| Crystal | Symmetry | System | Theory | Remark | Result |
|---|---|---|---|---|---|
| zinc-blende InAs | F-43m | B on In's site, with the pure elements as reservoirs | r2SCAN+rVV10 with HSE06 band edges | not checked against measurements | midgap formation energy 2.13 eV; energetically most favorable charge state, Fermi level halfway between VBM and CBM 0.00 e |
| 2H-WSe$_2$ | - | iridium-on-tungsten substitution (Ir$_{W}$), atoms exchanged with reservoirs of the pure elements | r2SCAN+rVV10 with HSE06 band edges | not checked against measurements | midgap formation energy 3.28 eV; energetically most favorable charge state, Fermi level halfway between VBM and CBM 0.00 e |
| 4H-SiC | P63mc | interstitial Pd, with the pure elements as reservoirs | rev-vdW-DF2 with HSE06 band edges | a lower state may be missing; not checked against measurements | midgap formation energy 7.52 eV; energetically most favorable charge state, Fermi level halfway between VBM and CBM 0.00 e |
| β-Si$_3$N$_4$ | - | indium-on-silicon substitution (In$_{Si}$), atoms exchanged with reservoirs of the pure elements | DFT-HSE06 | a lower state may be missing; not checked against measurements | midgap formation energy 4.02 eV; energetically most favorable charge state, Fermi level halfway between VBM and CBM -1 e; ΔE$_f$(q = 0) with the Fermi energy at the VBM 6.27 eV; ΔE$_f$(q = -1) with the Fermi energy at the VBM 6.91 eV; ΔE$_f$(q = -3) with the Fermi energy at the VBM 17.84 eV |
| Aurivillius-phase SrBi$_2$Ta$_2$O$_9$ | Cmc2$_1$ | calcium-on-strontium substitution (Ca$_{Sr}$), atoms exchanged with reservoirs of the pure elements | DFT-HSE06 | not checked against measurements | midgap formation energy 0.09 eV; energetically most favorable charge state, Fermi level halfway between VBM and CBM 0.00 e; ΔE$_f$(q = 0) with the Fermi energy at the VBM 0.09 eV |
| zinc-blende GeSi | F-43m | B on Si's site, with the pure elements as reservoirs | rev-vdW-DF2 with HSE06 band edges | not checked against measurements | midgap formation energy 0.46 eV; energetically most favorable charge state, Fermi level halfway between VBM and CBM -1 e |
| ZrO$_2$ | Pca2$_1$ | hydrogen-on-oxygen substitution (H$_{O}$), 4a site coordinated by 3 Zr and 1 O, average neighbour distance 2.23 Å, with elemental reservoirs | DFT-HSE06 | not checked against measurements | midgap formation energy 3.63 eV; energetically most favorable charge state, Fermi level halfway between VBM and CBM 1 e; ΔE$_f$(q = +1) with the Fermi energy at the VBM 0.86 eV; ΔE$_f$(q = -1) with the Fermi energy at the VBM 10.68 eV |
| sinoite (Si$_2$ON$_2$) | - | interstitial aluminum atom (Al$_{i}$), atoms exchanged with reservoirs of the pure elements | r2SCAN with HSE06 band edges | a lower state may be missing; not checked against measurements | midgap formation energy 4.05 eV; energetically most favorable charge state, Fermi level halfway between VBM and CBM 1 e |
| α-As$_2$Te$_3$ | C2/m | silicon-on-tellurium substitution (Si$_{Te}$), 4i Wyckoff site, 3 As neighbours, mean distance 2.82 Å, chemical potentials set to the elemental phases | rev-vdW-DF2 with HSE06 band edges | a lower state may be missing; not checked against measurements | midgap formation energy 1.25 eV; energetically most favorable charge state, Fermi level halfway between VBM and CBM -2 e |
| hexagonal La$_2$O$_3$ | P-3m1 | interstitial gold atom (Au$_{i}$), atoms exchanged with reservoirs of the pure elements | DFT-HSE06 | a lower state may be missing; not checked against measurements | midgap formation energy 4.36 eV; energetically most favorable charge state, Fermi level halfway between VBM and CBM 1 e; ΔE$_f$(q = +3) with the Fermi energy at the VBM -1.15 eV; ΔE$_f$(q = +1) with the Fermi energy at the VBM 1.72 eV; ΔE$_f$(q = -1) with the Fermi energy at the VBM 7.56 eV |
| monoclinic HfO2 | P21/c | P on O's site, on the 4e site with 3 Hf + 1 O neighbours at a mean 2.19 Å, with the pure elements as reservoirs | rev-vdW-DF2 with HSE06 band edges | not checked against measurements | midgap formation energy 7.66 eV; energetically most favorable charge state, Fermi level halfway between VBM and CBM 1 e |
| Cu2O | Pn-3m | P on O's site, with the pure elements as reservoirs | rev-vdW-DF2 with HSE06 band edges | not converged with the cell's size; not checked against measurements | midgap formation energy 2.68 eV; energetically most favorable charge state, Fermi level halfway between VBM and CBM 0.00 e |